Calculated properties

compound, space group, method, ΔH_f [eV atom⁻¹], experimental value
TlCu4TeSe2, "P4/mmm, tetragonal", r²SCAN, -0.22, -
Sc2Cu2In, "P4/mbm, tetragonal", r²SCAN, -0.42, -
CuS, "R-3m, rhombohedral", r²SCAN, -0.30, CuS (P63/mmc): formation enthalpy -0.275 eV/atom (298 K)
BaMg2Ga2N4, "Cm, monoclinic", HSE, -0.66, -
BiSnTe4, "P-3m1, trigonal", r²SCAN, -0.18, -
LaBiFe2O6, "R3, rhombohedral", r2SCAN+U, -2.18, -
Al2GeO5, "Imm2, orthorhombic", r²SCAN, -2.73, -
delafossite LaCuO2, R-3m, HSEsol, -2.46, -